DFT results

At the r2SCAN+rVV10 level, GaMe3 adsorbed on amorphous HfO2 with 6.7 F per nm² (coverage 0.84 per nm², intact) (remark: one small patch, and a learned potential made the glass; the surface is metastable, as it has a lower form) shows a d_min(C_ads-Hf_surf) of 2.73 angstrom, a d_min(Ga_ads-O_surf) of 2.12 angstrom and a largest adsorption-induced change in Ga-C bond length of 0.079 angstrom.